Calculated properties

We ran r2SCAN + SOC on orthorhombic CsRbPtSe2 (Imm2) and found that its spin-orbit-induced spin splitting in the valence band is 0.00 meV, its valence-band spin-splitting strength α_v is 0.08 eV Å and its spin splitting of the conduction band is 9 meV.